{"formula": "GaS (gallium(II) sulfide)", "sg": "P63mc", "xc": "HSE06@PBE", "computed bandgap [eV]": 2.24, "experiment": "GaS (β): band gap = 2.5 eV (indirect)"}
{"formula": "In2SeS", "case": "nanosheet, biaxial strain ε∥ = +1.5%", "xc": "HSE06@PBE", "computed smallest direct gap [eV]": 2.078}
{"formula": "VBe12", "sg": "I4/mmm", "case": "-0.5% (001) biaxial strain", "xc": "DFT-PBEsol", "length of lattice vector a [Å]": 7.183, "lattice parameter c [Å]": 4.154, "calculated density [g/cc]": 2.466, "average distance from each atom to its closest neighbor [Å]": 2.144, "distance from vanadium to the closest atom in its first coordination shell [Å]": 2.505, "longest V bond length in the first coordination shell [Å]": 2.744, "experiment": "unstrained VBe12 (I4/mmm): density = 2.39 g/cm³ (298 K); unstrained VBe12 (I4/mmm): a = 7.251, c = 4.186 Å (X-ray diffraction)"}
{"formula": "CsGeI2Br", "sg": "P4/mmm", "xc": "MACE-MPA-0 (machine-learned potential)", "bulk modulus B0 [GPa]": 20}